Relaxed structures from a DFT study of interstitial F near the interface of amorphous HfO2 on amorphous InGaZn4O7

They can include metastable forms and reference structures, such as a clean host or a free molecule. Learned potentials proposed many of the starting structures, and made any amorphous part.

A periodic cell (FGa11Hf40In11O157Zn44, charge -1), relaxed in HSE06:
264
Lattice="11 0 0 0 11 0 0 0 26.5684" pbc="T T T"
O 4.342 8.617 0.172
O 10.918 7.166 0.603
O 2.869 6.529 0.657
In 1.539 2.565 0.752
O 6.737 8.995 0.936
O 9.678 9.556 0.944
Zn 0.135 10.846 1.041
Zn 7.317 7.128 1.142
O 6.128 5.572 1.319
Zn 5.896 1.786 1.355
O 1.317 4.49 1.397
Zn 2.793 8.395 1.452
O 1.796 9.986 1.572
In 7.944 10.539 1.598
O 5.133 10.983 1.572
Zn 4.385 6.092 1.939
O 10.902 1.645 1.976
Zn 3.287 0.079 2.167
Zn 10.153 7.996 2.212
O 7.839 1.445 2.339
O 2.652 1.916 2.396
Zn 5.507 9.165 2.543
O 5.469 3.204 2.575
Ga 9.336 2.383 2.735
O 8.927 4.145 2.65
Zn 6.944 4.39 2.667
O 8.428 7.259 2.8
O 4.196 7.834 2.887
Zn 1.501 5.178 3.149
O 3.479 5.423 3.58
O 7.046 9.953 3.589
Zn 1.015 1.871 3.666
In 3.779 3.229 3.678
O 0.148 6.498 3.665
O 10.272 9.171 3.947
O 3.988 10.621 4.025
In 9.082 5.71 4.107
Zn 5.8 0.267 4.366
O 1.767 3.541 4.388
Zn 8.226 8.685 4.445
O 10.007 1.896 4.471
O 7.138 4.891 4.588
Ga 3.619 7.046 4.606
O 2.197 8.37 4.593
Zn 10.17 10.963 4.724
Ga 0.422 7.947 4.777
O 5.041 2.101 5.015
O 1.3 0.326 5.079
Ga 2.75 10.042 5.171
Zn 6.413 3.373 5.452
O 8.319 7.197 5.674
O 5.078 7.402 5.679
O 10.087 4.97 5.846
Zn 1.086 4.691 5.859
Zn 6.571 6.168 6.043
Zn 9.616 3.068 6.069
O 8.939 10.437 6.118
O 2.43 6.109 6.191
O 6.055 10.854 6.36
Ga 1.232 1.353 6.639
O 0.123 7.935 6.583
Zn 4.72 1.306 6.739
O 7.823 2.434 6.703
Zn 5.404 8.99 6.746
O 5.457 4.557 6.839
O 0.513 3 6.888
O 3.323 9.496 6.877
Ga 7.715 0.523 6.954
In 9.518 6.573 7.325
O 2.902 1.118 7.388
Zn 3.782 5.314 7.366
Zn 10.219 9.584 7.374
Zn 2.045 7.696 7.517
O 0.165 0.311 7.717
O 7.725 5.537 8.001
O 6.403 8.347 8.349
O 5.341 2.05 8.42
In 6.674 3.682 8.378
Ga 2.712 10.458 8.471
Zn 0.724 3.895 8.68
O 2.704 4.129 8.734
O 10.751 5.573 8.729
O 9.43 8.404 8.748
O 7.77 0.286 8.754
O 3.562 6.915 8.753
O 1.499 9.099 8.836
Zn 3.402 2.355 9.155
Ga 0.314 0.937 9.453
Zn 4.704 8.348 9.46
In 6.84 6.483 9.617
O 4.245 10.233 9.582
Zn 5.722 0.656 9.725
O 2.114 0.783 9.829
O 10.809 2.623 9.823
In 7.734 9.381 9.799
O 5.457 4.903 9.956
In 3.405 5.493 10.276
In 10.971 8.95 10.288
Zn 8.332 1.355 10.432
O 7.473 3.135 10.36
O 10.18 10.892 10.39
Ga 10.349 5.915 10.463
O 4.293 1.942 10.895
O 8.506 6.124 10.893
O 6.112 7.998 10.864
O 0.558 7.147 11.058
O 6.962 10.994 11.093
Zn 5.67 3.328 11.276
O 8.972 8.882 11.489
In 3.386 10.92 11.509
Zn 8.475 4.277 11.656
Zn 10.876 2.672 11.782
O 2.53 4.405 11.794
O 10.497 4.589 11.755
O 3.76 6.924 11.945
O 1.645 9.8 11.931
Zn 2.078 7.933 12.185
O 9.181 1.622 12.286
Zn 9.488 10.627 12.253
Zn 2.897 2.595 12.355
Zn 8.341 7.405 12.575
Ga 5.201 7.941 12.605
O 4.766 9.746 12.625
O 1.121 1.901 13
Zn 6.469 10.736 12.95
O 5.204 3.915 13.054
Zn 3.604 5.186 13.2
Zn 0.31 5.599 13.228
O 3.748 1.03 13.35
O 6.577 6.994 13.415
O 8.199 4.093 13.56
Zn 1.125 10.865 13.734
O 6.649 1.557 13.778
O 1.427 7.1 13.779
Ga 8.355 2.275 13.854
O 9.623 6.692 13.919
O 10.262 10.011 13.894
Zn 6.474 5.012 14.04
O 7.309 9.574 14.279
Zn 10.855 8.193 14.386
Hf 4.897 2.207 14.597
O 3.045 3.209 14.678
O 10.916 4.274 14.703
O 4.612 8.224 14.746
Zn 4.091 10.198 14.668
O 3.416 5.763 14.936
O 2.208 9.669 14.896
Hf 1.164 2.698 15.008
O 9.349 1.551 15.221
Hf 8.832 10.337 15.438
Hf 9.312 5.316 15.464
Hf 2.653 7.585 15.523
Hf 6.595 7.868 15.537
O 1.076 0.866 15.593
O 7.345 5.92 15.585
O 5.333 3.813 15.833
O 4.798 0.687 15.95
O 0.688 7.817 16.16
O 8.553 8.379 16.186
O 8.23 3.807 16.265
O 7.585 0.448 16.603
Hf 3.428 4.59 16.589
O 10.396 9.986 16.616
O 1.737 3.427 16.858
Hf 1.455 10.317 16.922
O 5.609 6.635 17.033
O 5.942 9.155 17.01
O 3.051 8.967 17.135
Hf 8.708 2.109 17.234
O 3.003 6.448 17.235
O 9.818 6.061 17.254
Hf 6.572 4.736 17.362
Hf 10.223 8.07 17.513
Hf 5.824 0.085 17.666
O 1.923 0.826 18.125
Hf 4.529 7.932 18.11
O 10.153 3.526 18.151
O 10.075 1.027 18.314
O 7.155 2.83 18.301
O 4.658 4.271 18.266
Hf 0.847 2.405 18.572
O 0.577 9.309 18.601
O 7.627 5.725 18.758
O 4.645 9.948 18.93
O 8.916 8.699 19.041
O 7.362 0.256 19.082
O 5.025 1.549 19.211
Hf 9.454 5.131 19.259
O 2.089 3.908 19.403
O 0.353 6.835 19.458
F 3.647 6.651 19.647
Hf 9.241 10.704 19.624
O 5.777 7.701 19.835
Hf 4.041 3.305 19.999
Hf 7.045 2.02 20.305
O 8.518 3.638 20.411
Hf 7.675 7.838 20.411
Hf 4.246 0.013 20.527
O 0.421 1.991 20.536
Hf 1.618 5.594 20.485
Hf 0.944 8.794 20.475
O 2.302 10.331 20.671
O 8.819 1.167 20.902
O 10.765 4.682 20.888
O 8.864 6.393 21.003
O 3.188 1.738 21.054
O 5.757 3.474 21.06
O 10.732 10.336 21.058
O 2.354 7.581 21.318
O 3.362 4.801 21.443
O 8.229 9.604 21.365
O 6.01 0.587 21.478
Hf 9.851 2.766 21.626
Hf 4.599 7.382 21.602
O 4.657 9.452 21.823
Hf 1.477 0.811 21.859
O 10.818 7.907 22.123
O 6.637 8.022 22.256
O 5.682 5.899 22.546
O 1.21 5.714 22.56
Hf 10.024 5.947 22.622
O 7.713 2.562 22.718
Hf 6.49 10.072 22.721
O 1.444 2.969 22.848
Hf 9.873 9.875 22.943
O 10.71 1.07 23.045
Hf 6.378 4.09 22.96
O 1.284 9.713 23.031
O 10.11 3.916 23.308
Hf 2.702 4.36 23.319
O 3.67 7.44 23.437
Hf 1.589 7.643 23.366
O 8.151 5.504 23.526
O 4.525 3.413 23.631
O 8.196 10.872 23.63
O 2.525 0.803 23.678
O 8.822 8.236 23.82
Hf 7.019 7.126 24.134
O 5.648 0.604 24.275
Hf 0.278 2.482 24.536
O 10.932 6.764 24.564
O 6.022 8.947 24.565
Hf 7.64 1.514 24.654
Hf 4.015 1.787 24.849
O 2.427 5.729 24.845
O 10.647 9.787 24.905
Hf 1.744 10.418 24.949
O 7.037 3.574 25.001
Zn 8.964 4.178 25.003
O 5.539 6.113 25.243
O 2.105 8.448 25.223
O 9.387 2.11 25.253
O 2.283 3.009 25.311
Hf 3.869 7.193 25.463
Hf 9.807 8.123 25.689
O 10.874 4.164 25.77
O 3.57 0.025 25.85
O 8.136 7.036 25.948
O 0.826 0.966 26.029
Hf 5.484 10.183 26.128
Zn 5.785 4.402 26.288
O 7.142 0.49 26.392
O 4.898 2.642 26.42
Hf 1.021 5.716 26.367

A periodic cell (FGa11Hf40In11O157Zn44, charge -1), relaxed in HSE06:
264
Lattice="11 0 0 0 11 0 0 0 26.5684" pbc="T T T"
O 4.332 8.651 0.17
O 10.937 7.167 0.584
O 2.884 6.53 0.652
In 1.546 2.553 0.776
O 6.737 9 0.928
O 9.689 9.553 0.931
Zn 0.147 10.841 1.038
Zn 7.329 7.137 1.136
O 6.145 5.579 1.328
Zn 5.91 1.802 1.371
O 1.319 4.492 1.394
Zn 2.801 8.398 1.47
O 1.802 9.988 1.593
In 7.953 10.537 1.59
O 5.146 10.998 1.57
Zn 4.398 6.087 1.945
O 10.91 1.64 1.983
Zn 3.3 0.079 2.172
Zn 10.163 7.987 2.201
O 7.847 1.446 2.329
O 2.661 1.911 2.416
Zn 5.514 9.166 2.536
O 5.472 3.216 2.589
Ga 9.342 2.382 2.736
O 8.935 4.144 2.655
Zn 6.954 4.395 2.674
O 8.438 7.258 2.794
O 4.205 7.832 2.885
Zn 1.5 5.176 3.148
O 3.48 5.424 3.579
O 7.054 9.953 3.583
Zn 1.018 1.866 3.679
In 3.782 3.231 3.692
O 0.148 6.499 3.661
O 10.276 9.169 3.942
O 3.997 10.606 4.026
In 9.086 5.711 4.111
Zn 5.805 0.256 4.373
O 1.766 3.543 4.39
Zn 8.232 8.684 4.442
O 10.008 1.891 4.473
O 7.147 4.886 4.597
Ga 3.621 7.041 4.609
O 2.198 8.363 4.588
Zn 10.17 10.957 4.724
Ga 0.421 7.944 4.776
O 5.041 2.09 5.018
O 1.303 0.321 5.083
Ga 2.751 10.035 5.169
Zn 6.413 3.365 5.451
O 8.324 7.196 5.673
O 5.079 7.395 5.682
O 10.089 4.966 5.85
Zn 1.086 4.686 5.865
Zn 6.574 6.162 6.05
Zn 9.613 3.063 6.07
O 8.939 10.43 6.117
O 2.43 6.103 6.192
O 6.055 10.843 6.365
Ga 1.23 1.343 6.647
O 0.122 7.929 6.583
Zn 4.719 1.294 6.743
O 7.822 2.426 6.702
O 5.451 4.544 6.835
Zn 5.397 8.981 6.757
O 0.509 2.99 6.888
O 3.311 9.491 6.878
Ga 7.715 0.515 6.96
In 9.516 6.567 7.329
O 2.9 1.115 7.398
Zn 3.781 5.306 7.367
Zn 10.211 9.571 7.377
Zn 2.041 7.685 7.522
O 0.171 0.289 7.722
O 7.715 5.535 7.99
O 5.345 2.039 8.42
In 6.674 3.673 8.374
O 6.395 8.341 8.356
Ga 2.698 10.443 8.475
Zn 0.713 3.886 8.682
O 2.693 4.122 8.734
O 10.748 5.57 8.738
O 3.561 6.907 8.75
O 7.787 0.275 8.758
O 9.426 8.395 8.757
O 1.495 9.076 8.852
Zn 3.392 2.345 9.144
Ga 0.302 0.918 9.458
Zn 4.696 8.34 9.481
In 6.824 6.478 9.61
O 4.235 10.223 9.579
Zn 5.706 0.648 9.73
O 2.099 0.758 9.836
O 10.791 2.606 9.81
In 7.727 9.374 9.809
O 5.444 4.894 9.945
In 3.396 5.489 10.273
In 10.962 8.934 10.302
Zn 8.323 1.346 10.443
O 7.467 3.129 10.359
O 10.183 10.88 10.418
Ga 10.33 5.9 10.471
O 4.268 1.934 10.881
O 8.488 6.114 10.884
O 6.111 7.987 10.873
O 0.529 7.13 11.095
O 6.95 10.99 11.089
Zn 5.659 3.31 11.253
O 8.963 8.882 11.503
In 3.37 10.907 11.505
Zn 8.433 4.282 11.681
O 10.459 4.559 11.747
Zn 10.843 2.646 11.771
O 2.492 4.416 11.791
O 3.746 6.932 11.932
O 1.634 9.762 11.949
Zn 2.053 7.891 12.225
O 9.158 1.608 12.306
Zn 2.866 2.595 12.338
Zn 9.489 10.617 12.287
Zn 8.312 7.392 12.558
Ga 5.185 7.936 12.63
O 4.769 9.749 12.601
O 1.104 1.875 12.968
O 5.169 3.861 13.022
Zn 6.475 10.722 12.951
Zn 3.576 5.173 13.186
Zn 0.309 5.529 13.219
O 3.713 1.022 13.334
O 6.573 6.978 13.417
O 8.14 4.099 13.582
Zn 1.154 10.777 13.721
O 6.651 1.537 13.788
O 1.442 6.998 13.826
Ga 8.346 2.278 13.882
O 9.617 6.665 13.876
O 10.253 9.979 13.937
Zn 6.361 4.997 14.102
O 7.301 9.577 14.299
Zn 10.824 8.136 14.382
Hf 4.886 2.206 14.551
Zn 4.105 10.195 14.649
O 2.976 3.219 14.665
O 10.881 4.225 14.688
O 4.644 8.248 14.722
O 3.734 5.773 14.911
O 2.27 9.602 14.893
Hf 1.08 2.599 14.986
O 9.412 1.606 15.235
Hf 9.265 5.292 15.406
O 1.061 0.743 15.531
Hf 2.68 7.47 15.521
Hf 6.581 7.887 15.524
Hf 8.845 10.317 15.48
O 7.292 5.942 15.621
O 5.382 3.76 15.79
O 4.785 0.696 15.931
O 0.674 8.032 16.141
O 8.572 8.365 16.163
O 8.192 3.821 16.263
Hf 3.342 4.487 16.497
O 7.593 0.508 16.572
O 1.7 3.226 16.833
O 10.309 10.043 16.796
Hf 1.415 10.193 16.861
O 2.399 6.091 16.953
O 5.46 6.68 17.029
O 6.008 9.22 17.024
Hf 8.712 2.154 17.241
O 9.817 6.052 17.158
O 3.058 8.782 17.16
Hf 6.527 4.767 17.346
Hf 5.845 0.182 17.635
Hf 10.235 8.015 17.554
O 1.847 0.709 18.104
O 10.166 3.545 18.133
O 4.601 4.28 18.194
Hf 4.636 8.09 18.167
O 7.135 2.865 18.294
O 10.057 1.082 18.367
Hf 0.838 2.337 18.554
O 0.657 9.188 18.627
O 7.636 5.765 18.709
O 4.692 10.038 18.932
O 8.887 8.704 19.036
O 7.364 0.31 19.067
O 5.027 1.604 19.201
Hf 9.49 5.157 19.208
O 0.187 6.715 19.339
F 3.395 6.747 19.3
O 2.081 3.896 19.393
Hf 9.216 10.711 19.614
O 5.728 7.628 19.893
Hf 4.052 3.368 19.959
Hf 7.061 2.07 20.3
O 8.52 3.661 20.395
Hf 1.611 5.637 20.359
Hf 7.673 7.832 20.416
Hf 4.281 0.094 20.546
Hf 1.011 8.908 20.516
O 0.437 2.03 20.556
O 2.336 10.417 20.691
O 8.815 1.18 20.908
O 10.765 4.696 20.876
O 5.767 3.527 21.047
O 8.842 6.4 21.007
O 10.73 10.386 21.046
O 3.22 1.811 21.058
O 3.418 4.947 21.35
O 2.394 7.609 21.269
O 8.225 9.613 21.354
O 6.029 0.633 21.488
Hf 9.844 2.789 21.611
Hf 4.604 7.403 21.66
O 4.676 9.487 21.812
Hf 1.503 0.894 21.874
O 10.835 7.93 22.086
O 6.638 8.041 22.265
O 1.241 5.754 22.484
O 5.681 5.93 22.618
Hf 10.053 5.949 22.579
O 7.735 2.595 22.713
Hf 6.501 10.097 22.727
O 1.524 3.014 22.875
Hf 9.878 9.904 22.933
Hf 6.398 4.11 22.956
O 1.301 9.726 23.003
O 10.746 1.111 23.055
Hf 2.753 4.448 23.232
O 10.147 3.934 23.291
Hf 1.582 7.662 23.353
O 8.174 5.526 23.52
O 3.661 7.475 23.451
O 4.532 3.449 23.618
O 8.21 10.911 23.614
O 2.551 0.823 23.676
O 8.826 8.276 23.818
Hf 7.035 7.145 24.145
O 5.654 0.632 24.278
Hf 0.301 2.522 24.545
O 10.948 6.78 24.527
O 6.034 8.975 24.562
Hf 7.65 1.539 24.66
O 2.437 5.732 24.817
Hf 4.014 1.834 24.859
O 10.662 9.802 24.881
Hf 1.756 10.44 24.936
O 7.043 3.6 24.989
Zn 8.976 4.212 24.98
O 9.399 2.141 25.243
O 2.095 8.465 25.217
O 5.55 6.161 25.28
O 2.284 3.001 25.377
Hf 3.865 7.217 25.479
Hf 9.83 8.136 25.672
O 10.864 4.196 25.762
O 3.573 0.058 25.851
O 8.162 7.048 25.945
O 0.819 0.961 26.026
Hf 5.487 10.213 26.123
Zn 5.802 4.428 26.288
O 7.164 0.493 26.382
O 4.935 2.66 26.422
Hf 1.039 5.712 26.358
